MnFePtCo [P4mm], (110) surface plane, film thickness 8.2 Å by r2SCAN meta-GGA => density of electronic states g(E) within roughly 0.2 eV on either side of the Fermi level 0.468 states/eV per atom, degree of spin polarisation around E_F -38.84 %, largest local spin magnetic moment μ_spin 4.087 μB